{"compound": "GaN", "system": "iridium substitutional on gallium, charge 0, spin 1, about Cs symmetry, nucleus: Ga with 4 N at 1.93 to 1.95 Å, 3.15 Å from the atom with the most spin, mean of 2 alike", "method": "DD-PBE0 on HSE06 geometries", "remark": "the isotropic part lacks core polarization", "isotropic ⁶⁹Ga hyperfine coupling a [MHz]": 9.67, "axial ⁶⁹Ga hyperfine coupling b (A∥ = a + 2b) [MHz]": -1.16}
{"compound": "β-Ga2O3", "space_group": "C2/m", "system": "Be on Ga's site next to Hf on Ga's site, charge +1, spin 1/2, on the Ga site with 4 O at a mean 1.84 Å and the Ga site with 6 O at a mean 2.00 Å, about C1 symmetry, nucleus: Ga with 6 O at 1.92 to 2.11 Å, 2.11 Å from the atom with the most spin", "method": "PBEsol on HSE06 geometries", "remark": "the isotropic part lacks core polarization", "isotropic ⁶⁹Ga hyperfine coupling a [MHz]": -50.2, "axial ⁶⁹Ga hyperfine coupling b (A∥ = a + 2b) [MHz]": -0.90}